Computed values

When neutral V_Nb in Nb6PtAl intermetallic (Pm-3, cubic) (32-atom supercell) is calculated with r2SCAN meta-GGA, the density of states within about 0.4 eV of the Fermi level is 0.999 states/eV per atom.

We ran HSE03 on Ca substituting for Ba (4-fold site) in Ba5SrMg4 (P4/mmm) (1 in 20) and found that its density of states within about 0.4 eV of the Fermi level is 0.930 states/eV per atom.

We ran r2SCAN meta-GGA on a neutral Sn interstitial in Ca2Ir2InSn3 (Cm) (32-atom cell) and found that its density of states within about 0.4 eV of the Fermi level is 0.335 states/eV per atom.

We ran r2SCAN meta-GGA on Sn_Sb (4-fold site) in lanthanum iridium nickel antimonide (La2IrNi4Sb3) (P-4m2, tetragonal) (doped with 8.33% tin) and found that its density of states within about 0.4 eV of the Fermi level is 0.848 states/eV per atom.

When ZrZnGa2 intermetallic (P4/mmm, tetragonal) is calculated with WC, the density of states within about 0.4 eV of the Fermi level is 0.259 states/eV per atom.

We ran HSE06 hybrid DFT on neutral Sn_Hf (6-fold site) in hafnium tin nitride (Hf3SnN2) (P6_3/mmc, hexagonal) (36-atom supercell) and found that its density of states within about 0.4 eV of the Fermi level is 0.217 states/eV per atom.

We ran HISS on In substituting for Sn in La9ScSn2 (P4/mmm) (1 in 4) and found that its density of states within about 0.4 eV of the Fermi level is 1.051 states/eV per atom.

When magnesium nickel phosphide (Mg3Ni4P4) (C2/m, monoclinic) is calculated with HSE06 hybrid DFT, the density of states within about 0.4 eV of the Fermi level is 0.288 states/eV per atom.

We ran r2SCAN+rVV10+SOC on a neutral N interstitial in Ta2Nb4CN5 (P-6m2) (48-atom cell) and found that its density of states within about 0.4 eV of the Fermi level is 0.176 states/eV per atom.

We ran DFT (PBEsol) on neutral V_Sn in Zr5AgSn3 intermetallic (P6_3/mcm, hexagonal) (36-atom supercell) and found that its density of states within about 0.4 eV of the Fermi level is 0.748 states/eV per atom.

When Y substituting for La (next to 6 Te) in La4Te3S (R-3m) (1 in 16) is calculated with HSE06 hybrid DFT, the density of states within about 0.4 eV of the Fermi level is 0.472 states/eV per atom.

When IrPtNi2Al4 (Cm) is calculated with SCAN+rVV10, the density of states within about 0.4 eV of the Fermi level is 0.415 states/eV per atom.

When Mn_Ti in zirconium titanium tantalum germanide (ZrTi2TaGe2) (P4mm, tetragonal) (substituted fraction x = 1/8) is calculated with HSE06 hybrid DFT (remark: doubtful: the cells may be in different spin or electronic states, so their differences needn't come from the stated change), the density of states within about 0.4 eV of the Fermi level is 0.388 states/eV per atom.

When AlB2-type YB2 is calculated with DFT-LDA, the density of states within about 0.4 eV of the Fermi level is 0.366 states/eV per atom.

When Nb2CN (P-6m2, hexagonal) is calculated with MS1, the density of states within about 0.4 eV of the Fermi level is 0.482 states/eV per atom.

When Ni_Cr in WCrMn4 intermetallic (F-43m, cubic) (substituted fraction x = 1/4) is calculated with HSE06 hybrid DFT, the density of states within about 0.4 eV of the Fermi level is 0.732 states/eV per atom.